At the rVV10 level, Bi substituting for Te (site 1 of 2) in W3S4Te2 in Cm (1 in 6) (remark: doubtful: the moment doesn't fit the electron count, so bands are partly filled on this k-mesh) shows a calculated maximum gap around the Fermi energy of 0.742 eV and a calculated electronic gap between occupied and empty levels of 0.000 eV.

According to PBEsol+DMFT, Pt₃PdNi₄ in P4mm has a largest local d moment surviving at long times in the paramagnet of 0.503 μB and an instantaneous d-shell moment (maximum over sites) of 1.069 μB.

At the evGW@r²SCAN level, a Cl atom occupying a Se lattice site (next to 1 Si and 1 Sn) in SnGe₂SiSe₈ in P2 (1 in 16) shows a calculated maximum gap around the Fermi energy of 1.359 eV and a calculated electronic gap between occupied and empty levels of 1.359 eV.

At the SCAN+rVV10 level, Mg2RhSi in P63/mmc (remark: doubtful: it includes the strain energy of another functional's geometry) shows a formation energy per atom of -0.63 eV/atom.

At the PET-OMAD-S (machine-learned potential) level, Ru substituting for In in wurtzite InP in P63mc (1 in 24) shows a substitution energy of 1.62 eV.

At the TM level, MnFeSn₄ in I422 shows an electronic density of states near the Fermi level (within about 0.2 eV) of 0.587 states/eV per atom, a DOS spin polarization near EF of -28.33 % and a largest on-site spin moment of 2.325 μB.

At the HISS level, the MgCdZn₂Te₄ (11-20) surface in P3m1 (8.8 Å film) shows a calculated electronic band gap of 3.20 eV.

According to r²SCAN+rVV10, Mn₁₂Ge₂SnSi in Fm-3 has a net magnetization of 2.75 Bohr magnetons per atom.

At the r2SCAN level, a film with its surfaces parallel to the (110) planes of PdAl (about 10 Å thick, with Ga for the outermost Al) shows a work function Φ of 4.74 eV.

According to PBEsol+DMFT, cubic perovskite SrFeO₃ has a largest local d moment surviving at long times in the paramagnet of 3.704 μB and an instantaneous d-shell moment (maximum over sites) of 3.871 μB.

According to PBEsol, a Mo atom occupying a Ta lattice site in fergusonite YTaO₄ in C2/c (12.5% Mo) has a total spin moment per cell of 1 μB and a largest on-site spin moment of 0.508 μB.

At the r²SCAN+rVV10 level, the (110) surface of NbRh in Pmma (6.5 Å film) shows an electronic density of states near the Fermi level (within about 0.2 eV) of 0.957 states/eV per atom.

According to LDA, a Ge atom occupying a Bi lattice site in a sheet of SiBiTe₃ (1 in 6) (remark: doubtful) has a work function Φ of 5.36 eV.

According to r2SCAN, the MgHf₂In₃ (100) surface in Cmmm (6.2 Å film) has a surface energy σ of 1.48 J m-2.

At the optB88-vdW level, Zn substituting for Cd in CdHg3Se4 in I-42m (1 in 4) (remark: doubtful: it includes the strain energy of another functional's geometry) shows a substitution energy of -0.17 eV.

According to HSE06, the RaSr₂S₃ (10-10) surface in P-3m1 (11.3 Å film) has a calculated electronic band gap of 1.39 eV.